the first transition state in the aqueous cleavage of the Si-O bond of Si(CH(CH3)2)(OH)2-OSiH3 (a cluster model of a low-k film or a silane's monolayer) by acid hydrolysis with H3O⁺ (3 further explicit waters, etchant at 1 mol/L, associative path; at this point: Si-O forms and 2 H transfers) was studied in B3LYP-D4/C-PCM, where its Si-O distance (bond to the leaving group) equals 1.819 Å, its magnitude of the imaginary frequency equals 418 cm-1, its Si-O distance (forming bond) equals 2.044 Å and its angle between the forming bond and the bond to the leaving group equals 171 degrees.